DFT results

F₆MnPt [#12]; r2SCAN; formation energy -2.01 eV/atom
Mo₂SSi [#187]; PBE; formation energy -0.38 eV/atom